monoclinic NbVO4 (C2) was studied in r2SCAN+U, where its vanadium site moment equals 1.54 Bohr magnetons.
monoclinic YCrBr6 (C2) was studied in r2SCAN+U+rVV10, where its chromium site moment equals 2.91 Bohr magnetons.
Hf2RuAl3 (P63/mmc) was studied in r²SCAN, where its hafnium site moment equals 0.13 Bohr magnetons.
Within r²SCAN, rhombohedral Y3VFe8 (R3m) is found to have a vanadium site moment of -2.74 Bohr magnetons.
trigonal CsPuSnI6 (P312) was studied in r2SCAN+rVV10, where its plutonium site moment equals 4.93 Bohr magnetons.
hexagonal MnPtAl (P6_3/mmc) was studied in r²SCAN, where its manganese site moment equals 3.96 Bohr magnetons, its platinum site moment equals 0.14 Bohr magnetons and its aluminum site moment equals -0.07 Bohr magnetons.
Within r²SCAN, rhombohedral FrRu2O8 (R-3m) is found to have a ruthenium site moment of 0.20 Bohr magnetons.
tetragonal Np2Ti2O5S2 (I4/mmm) was studied in r²SCAN, where its neptunium site moment equals 3.34 Bohr magnetons, its titanium site moment equals 0.11 Bohr magnetons and its sulfur site moment equals -0.03 Bohr magnetons.